Calculated properties

Compound & Space group & Functional & net magnetic moment μ [μ_B/atom] \\
\hline
Sb4Te3 & R-3m & optB86b-vdW & 0.0 \\